formula & space group & case & theory & remark & result \\
\hline
amorphous In-Zn-O with In:Zn = 1:5 & - & interstitial H (charge 0; as H on metal; nearest metals Zn at 1.7 Å, Zn at 1.8 Å, Zn at 2.9 Å, Zn at 3.2 Å and Zn at 3.2 Å) & LAK on r2SCAN geometries & not checked against measurements; a learned potential made the glass; this form is never the stable one in HSE06 & root-mean-square width of the entire electron spin resonance spectrum arising from indium, gallium and hydrogen hyperfine interactions 11.2 mT; rms EPR linewidth ΔB$_{rms}$ (whole pattern, In, Ga and H hyperfine structure, top-contributing nucleus left out) 5.3 mT; participation ratio (PR) of the spin density as a fraction of a roughly 150-atom cell 0.066 \\
H-terminated Si(001)-(2×1) with one subsurface P atom directly below the reaction site & - & reaction SiH4(g) + H* → SiH3* + H2(g) (exchange with a surface group; the molecule's Si atom gives one of its own H atoms to the leaving group, and takes the surface's) at a surface Si atom, 2.36 nm² slab cell & transition-state theory on HSE06-D3(BJ)//r2SCAN+rVV10 & not checked against measurements; its electronic state is in doubt & lg(r/s⁻¹) per free surface site, gas → TS, 1 Torr, 400 °C -10.7; lg(r/s⁻¹) per free surface site, gas → TS, 1 Torr, 600 °C -6.9; lg(r/s⁻¹) per free surface site, gas → TS, 1 Torr, 800 °C -4.4; lg(r/s⁻¹) per free surface site, gas → TS, 1 Torr, 1000 °C -2.6; log10 k$_{ads}$→TS (k in s⁻¹) at 400 °C -3.8; log10 k$_{ads}$→TS (k in s⁻¹) at 600 °C 0.4 \\
Ir & Fm-3m & free-standing (110) nanofilm (thickness 0.68 nm), 5 atomic layers thick, top surface covered by an ordered fluorine overlayer at 9.5 atoms nm⁻² & r2SCAN & magnetic here, unlike the bulk, perhaps spuriously & z(F) − z(highest film atom) 1.69 Å; shortest F–Ir adsorbate–substrate distance 1.90 Å \\
vacant O site near the boundary between non-crystalline HfO$_2$ and non-crystalline InGa$_3$Zn$_2$O$_8$ & - & 1.0 Å into the amorphous HfO2 from interface 1, total charge +1, reaction: H in the O vacancy → the vacancy + H on a nearby anion & r2SCAN + harmonic transition-state theory & one path at one site in one model; the products have a lower arrangement; only H's modes are counted; no tunnelling; not checked against measurements & H/D KIE for the reverse step at 125 °C 4.6; H/D KIE for the reverse step at 400 °C 2.6 \\
Al(N(CH$_3$)$_2$)2(Cp)* → Al(N(CH$_3$)$_2$)(Cp)* + N(CH$_3$)$_2$* on the Al/Co-terminated CoAl(110) surface & - & - & r2SCAN+rVV10//rev-vdW-DF2 & the same calculation in rev-vdW-DF2 missed its lab check; the slab's lower magnetic state isn't used & E$_{TS}$ relative to the gas-phase reactant -3.25 eV \\
amorphous Si$_3$N$_4$, surface groups: 4.3 NH$_2$/nm² + 4.3 NH/nm² & - & reaction Mo(CO)6 → Mo(CO)5* + CO at a full inhibitor layer of HCOOH (bound by HCOOH + NH2* → CHO2* + NH3; 4.3 per nm²), lateral cell area: 1.16 nm² & optB88-vdW//r2SCAN+rVV10 & not checked against measurements; an unconfirmed saddle; its edge-sharing tetrahedra may be unusually reactive; one patch of a glass that a learned potential made; the slab has a lower form & ΔE$_{TS}$ (vs. separated reactants) 0.59 eV; activation barrier from the adsorbed state 1.30 eV; shift of the transition-state energy by the inhibitor, inhibited less uninhibited surface, each at its best site 0.16 eV \\
the reaction CH3CH2CH* → CH3CH2C* + H* on Al-terminated Al3Ti(110) & - & - & optB88-vdW//rev-vdW-DF2 & not checked against measurements & energy change of the surface reaction, each species adsorbed on its own 0.17 eV \\
reactant complex for gas-phase oxidative addition of HCl to Co(CO)$_2$(NO) to give CoHCl(CO)$_2$(NO) & - & singlet state & ωB97X-D3(BJ) & spin-contaminated & distance between the Cl and H atoms whose bond is broken in the reaction 1.29 Å; Mayer bond order of the reaction's scissile Cl–H bond 0.95; Co-Cl internuclear distance for the bond formed in going from reactants to products 2.61 Å; Mayer bond index of the Co-Cl bond that the reaction creates 0.24; Co-H internuclear distance for the bond formed in going from reactants to products 2.76 Å; Mayer bond index of the Co-H bond that the reaction creates 0.00 \\
gaseous RuCp(dmpd) & - & dmpd: 2,4-dimethylpentadienyl & ωB97M-V//PBE0-D3(BJ) & - & ground-state spin multiplicity (2S+1) 1 \\
gaseous AlMe(OH2) & - & name: aqua(methyl)aluminium & PBE0-D3(BJ)//ωB97X-D3(BJ) & not checked against measurements; more diffuse functions might bind the anion more; the ion is at best metastable & vertical detachment energy (VDE) of the anion as a loosely bound fragment complex 0.46 eV \\
clean (111) surface of copper & - & Cl atom (bonded to 3 Cu of the surface) of reacted Si(nPr)Cl3 (split into C3H7Cl2Si (on Cu) and Cl (on Cu)), areal coverage of 1.14 per square nanometer & PBEsol ΔSCF on r2SCAN+rVV10 geometries & not checked against measurements; other products may be lower & core-level Cl 2p3/2 binding-energy shift (relative to Cl bonded to Si in gaseous Si(nPr)Cl3, after adding the adsorbate-free surface's work function) -2.82 eV \\
interstitial hydrogen in amorphous Ga$_2$O$_3$ & - & N = 180 atoms, sample 3 & HISS & a learned potential made the glass; not checked against measurements & (+1/-1) CTL below the CBM (minimum-energy site for each charge, hydridic H only at -1) 0.06 eV; depth of the thermodynamic transition level ε(+1/-1) below the CBM, using the most stable site for each charge 0.13 eV \\
N occupying the oxygen site in a-In$_2$O$_3$ & - & on a threefold-coordinated O site with In neighbors at 2.04, 2.05 and 2.10 Å in the pristine host & HSE06 & a learned potential made the glass; not checked against measurements, and a related check on crystals missed; a single hole may be bound too weakly; one site in one model; may include the glass's own relaxation & effective correlation energy U_eff -0.58 eV \\
solid ZrF$_4$ & C2/c & etch reaction ZrF4(s) + 3 HCOOH(g) → ZrF(HCOO)3(g) + 3 HF(g) & RPBE//r2SCAN+rVV10 & only r2SCAN+rVV10 has a lab check's verdict & net reaction energy per atom removed 1.67 eV \\
gas-phase ion-pair process e⁻ + Ta(SH)$_4$ → Ta(SH)$_3$⁺ + SH⁻ + e⁻ & - & - & r2SCAN-D4//ωB97X-D3(BJ) & not checked against measurements & thermodynamic energy threshold E$_{thr}$ at 0 K 8.50 eV \\
Cl_O in amorphous In-Ga-Zn-O (In:Ga:Zn = 1:3:2) & - & E$_F$ = E$_C$, with ½Cl$_2$ and ½O$_2$ as reference states & DD-PBE0 & a learned potential made the glass; not checked against measurements; some of its traps are shallow in r2SCAN, and may ionise in a larger cell & standard deviation of the formation energy over sites, charge state -1 0.55 eV \\
gas-phase silylation reaction Al(CH$_3$)$_3$ + SiH$_4$ → Al(SiH$_3$)(CH$_3$)$_2$ + CH$_4$ & - & - & ωB97M-V//ωB97X-D3(BJ) & not checked against measurements & 298 K activation enthalpy for the singlet channel measured from the separated-reactant asymptote 135.3 kJ/mol \\
gas-phase dissociation Mo(NtBu)F⁺ → Mo(NtBu)⁺ + F & - & - & ωB97M-V//ωB97X-D3(BJ) & not checked against measurements & dissociation energy at 0 K 4.72 eV \\
CsC$_8$ & P6/mmm & geometry optimized at the r²SCAN level & r2SCAN+SOC & - & Fermi velocity averaged over the Fermi surface 6.86 ×10⁵ m/s \\
one S atom on free-standing graphene with a single C vacancy & - & - & transition-state theory on RPBE-D3(0) on r2SCAN+rVV10 geometries & not checked against measurements; only between two bound sites, not for getting free; rough, by a factor of ten or more; no tunnelling & decimal logarithm of the 25 °C crossing rate in s⁻¹ over the through-sheet barrier from the as-landed state -34.3; decimal logarithm of the 400 °C crossing rate in s⁻¹ over the through-sheet barrier from the as-landed state -8.1 \\
clean (001) surface of C54-TiSi$_2$ & - & reaction HfCl4 → HfCl3* + Cl* at a full inhibitor layer of trimethoxy(propyl)silane (bound by Si(nPr)(OMe)3 → SiC5H13O2* + CH3O*; 1.3 per nm²), at a gas pressure of 10 Pa, in a 1.57 nm² simulation cell & transition-state theory on optB88-vdW//r2SCAN+rVV10 & not checked against measurements; from a constrained structure, not a true saddle; the inhibitors move aside, over an unknown barrier; the slab has a lower form; with estimated vibrations & base-10 logarithm of the per-site net rate in s⁻¹ at 150 °C, assuming no competing reactions 4.2; base-10 logarithm of the per-site net rate in s⁻¹ at 250 °C, assuming no competing reactions 4.1; base-10 logarithm of the per-site net rate in s⁻¹ at 350 °C, assuming no competing reactions 4.1 \\
Bi on O's site in free-standing monolayer BiOCl & - & - & HSE06 & such values missed their lab check & (-/2-) charge transition level above the VBM 3.91 eV; (-/2-) charge transition level below the CBM -0.14 eV; (-1/-2) charge transition level relative to the vacuum level -4.27 eV \\
reaction MoH((CH3)3CN)2Cl* → Mo((CH3)3CN)2Cl* + H* on Mo(110) & - & - & harmonic transition-state theory on optB88-vdW//rev-vdW-DF2 & the same calculation in rev-vdW-DF2 missed its lab check on barriers; a ligand is bound by another atom than usual & decadic logarithm of the forward rate coefficient in s⁻¹ at 200 °C 7.7; decadic logarithm of the forward rate coefficient in s⁻¹ at 300 °C 8.7; decadic logarithm of the forward rate coefficient in s⁻¹ at 400 °C 9.3 \\
diamond-cubic Ge & Fd-3m & substitutional yttrium, at the measured lattice, charge +1, atom: Ge with 3 Ge at 2.40 to 2.63 Å and 1 Y at 2.69 Å, 2.6 Å from the defect & PBEsol ΔSCF on r2SCAN geometries & such values missed their lab check; one k-point can split like atoms by about 0.3 eV; less sure, as charge may have moved towards the hole & ΔE$_B$(Ge 2p) relative to the perfect crystal -0.39 eV \\
the gas-phase reaction Ga(SiH3)Cl2 → Ga(SiH3)Cl + Cl & - & - & r2SCAN-D4//PBE0-D3(BJ) & not checked against measurements & bond dissociation enthalpy at 298 K 412.6 kJ/mol \\
dissociative electron attachment to gas-phase NbOF yielding NbF⁻ + O & - & - & PBE0-D3(BJ)//ωB97X-D3(BJ) & not checked against measurements; a ground state's spin is unsure & thermodynamic energy threshold E$_{thr}$ at 0 K 6.53 eV \\
the gas-phase dissociative electron attachment e⁻ + InH(OH2) → In(OH2) + H⁻ & - & - & r2SCAN-D4//ωB97X-D3(BJ) & not checked against measurements & thermodynamic energy threshold E$_{thr}$ at 0 K 1.89 eV \\
α-cristobalite SiO2(101) with 4.9 single silanols per nm² & - & etch step (*O)3Ge(OH) + HF(g) → (*O)3GeF + H2O(g) (HF replacing OH; Ge in place of the reacting Si atom), 1.63 nm² cell & rev-vdW-DF2//r2SCAN+rVV10 & r2SCAN+rVV10 missed its lab check on barriers & activation energy from the adsorbed state 0.85 eV; transition state energy E$_{TS}$ referenced to the free reactants 0.26 eV; E$_a$,rev (from adsorbed products) 0.99 eV \\
the gas-phase dissociation CoCl2Br⁻ → CoClBr⁻ + Cl & - & - & ωB97M-V//ωB97X-D3(BJ) & not checked against measurements & dissociation energy at 0 K 3.67 eV \\
anatase TiO2 & I41/amd & Cu on Ti's site, charge +2, spin 5/2, about Cs symmetry, nucleus: O with 2 Ti at 1.92 to 1.94 Å and 1 Cu at 1.93 Å, 1.93 Å from the atom with the most spin & HSE06 & a lower, rearranged state exists & ¹⁷O A$_{iso}$ -13.1 MHz; electron–nuclear dipolar coupling constant T for ¹⁷O (A∥ = A$_{iso}$ + 2T) -4.59 MHz; ¹⁷O quadrupolar coupling constant C$_Q$ -4.39 MHz; η$_Q$ 0.26; Voronoi spin population of the atom 0.142 electrons; net s-electron spin within the atom's projector augmented-wave sphere 0.009 electrons \\
gaseous VOBr2⁺ & - & singlet, cation of: dibromooxovanadium & ωB97M-V//ωB97X-D3(BJ) & - & S–T gap E$_{triplet}$ − E$_{singlet}$ (without ZPVE) 0.47 eV \\
aqueous [Cu(C2H8N2)2]⁺ & - & distorted tetrahedral, singlet, ligand bound by 4 amine N; ligand, in any protonation state: ethylenediamine & B3LYP-D4/C-PCM with no outer waters & - & N-H bond distance (most positive H) 1.021 Å; E$_{ZPE}$ 595.7 kJ/mol; CN of Cu 4 \\